First-principles data

gaseous Si(vinyl)4 (name: tetravinylsilane) was studied in binary-encounter-Bethe (BEB) theory on G0W0 levels//ωB97X-D3(BJ) (remark: not checked against measurements), where its total electron-impact ionization cross section at 70 eV equals 24.6 Å², its total electron-impact ionization cross section at 100 eV equals 23.6 Å², its total electron-impact ionization cross section at 200 eV equals 18.3 Å², its total electron-impact ionization cross section at 500 eV equals 10.5 Å² and its total electron-impact ionization cross section at 1000 eV equals 6.33 Å².
Within binary-encounter-Bethe (BEB) theory on G0W0 levels//ωB97X-D3(BJ), gaseous P(NHMe)3 (name: tris(methylamino)phosphine) (remark: not checked against measurements) is found to have a total electron-impact ionization cross section at 70 eV of 21.1 Å², a total electron-impact ionization cross section at 100 eV of 20.4 Å², a total electron-impact ionization cross section at 200 eV of 16.1 Å², a total electron-impact ionization cross section at 500 eV of 9.36 Å² and a total electron-impact ionization cross section at 1000 eV of 5.65 Å².
Within binary-encounter-Bethe (BEB) theory on G0W0 levels//ωB97X-D3(BJ), gaseous GeCl2(py) (name: dichloro(pyridine)germanium) (remark: not checked against measurements) is found to have a total electron-impact ionization cross section at 70 eV of 24.1 Å², a total electron-impact ionization cross section at 100 eV of 23.0 Å², a total electron-impact ionization cross section at 200 eV of 17.8 Å², a total electron-impact ionization cross section at 500 eV of 10.2 Å² and a total electron-impact ionization cross section at 1000 eV of 6.14 Å².
gaseous AlF(OH) (name: fluoro(hydroxo)aluminium) was studied in binary-encounter-Bethe (BEB) theory on G0W0 levels//ωB97X-D3(BJ) (remark: not checked against measurements), where its total electron-impact ionization cross section at 70 eV equals 5.85 Å², its total electron-impact ionization cross section at 100 eV equals 5.88 Å², its total electron-impact ionization cross section at 200 eV equals 4.94 Å², its total electron-impact ionization cross section at 500 eV equals 3.05 Å² and its total electron-impact ionization cross section at 1000 eV equals 1.89 Å².
gaseous GeMeCl2 (name: dichloro(methyl)germanium) was studied in binary-encounter-Bethe (BEB) theory on G0W0 levels//ωB97X-D3(BJ) (remark: not checked against measurements), where its total electron-impact ionization cross section at 70 eV equals 13.6 Å², its total electron-impact ionization cross section at 100 eV equals 12.8 Å², its total electron-impact ionization cross section at 200 eV equals 9.75 Å², its total electron-impact ionization cross section at 500 eV equals 5.51 Å² and its total electron-impact ionization cross section at 1000 eV equals 3.29 Å².
Within binary-encounter-Bethe (BEB) theory on G0W0 levels//ωB97X-D3(BJ), gaseous CH2C≡CH (name: propargyl radical) (remark: not checked against measurements) is found to have a total electron-impact ionization cross section at 70 eV of 7.12 Å², a total electron-impact ionization cross section at 100 eV of 6.87 Å², a total electron-impact ionization cross section at 200 eV of 5.39 Å², a total electron-impact ionization cross section at 500 eV of 3.13 Å² and a total electron-impact ionization cross section at 1000 eV of 1.89 Å².
Within binary-encounter-Bethe (BEB) theory on G0W0 levels//ωB97X-D3(BJ), gaseous WOCl3 (name: trichlorooxotungsten) (remark: not checked against measurements) is found to have a total electron-impact ionization cross section at 70 eV of 15.8 Å², a total electron-impact ionization cross section at 100 eV of 15.4 Å², a total electron-impact ionization cross section at 200 eV of 12.2 Å², a total electron-impact ionization cross section at 500 eV of 7.18 Å² and a total electron-impact ionization cross section at 1000 eV of 4.35 Å².
Within binary-encounter-Bethe (BEB) theory on G0W0 levels//ωB97X-D3(BJ), gaseous ZnMe(SMe) (name: (methanethiolato)(methyl)zinc) (remark: not checked against measurements) is found to have a total electron-impact ionization cross section at 70 eV of 13.6 Å², a total electron-impact ionization cross section at 100 eV of 13.2 Å², a total electron-impact ionization cross section at 200 eV of 10.6 Å², a total electron-impact ionization cross section at 500 eV of 6.48 Å² and a total electron-impact ionization cross section at 1000 eV of 4.04 Å².
Within binary-encounter-Bethe (BEB) theory on G0W0 levels//ωB97X-D3(BJ), gaseous Nb(O)H2 (name: dihydridooxoniobium) (remark: not checked against measurements) is found to have a total electron-impact ionization cross section at 70 eV of 7.80 Å², a total electron-impact ionization cross section at 100 eV of 7.58 Å², a total electron-impact ionization cross section at 200 eV of 6.07 Å², a total electron-impact ionization cross section at 500 eV of 3.61 Å² and a total electron-impact ionization cross section at 1000 eV of 2.20 Å².